Calculated properties

| Crystal | Symmetry | Functional | Energy of formation [eV/atom] |
|---|---|---|---|
| Sc<sub>2</sub>RuCo | Fm-3m, No. 225 | SOGGA11 | -0.4 |
| LiScRhSb | F-43m, No. 216 | HSE06 | -1.1 |
| ordered SrGa<sub>0.5</sub>Al<sub>3.5</sub> | P-4m2, No. 115 | mBEEF | -0.3 |
| In<sub>2</sub>Ga<sub>2</sub>S<sub>3</sub>Te | P3m1, No. 156 | HSE06+D3(BJ) | -0.6 |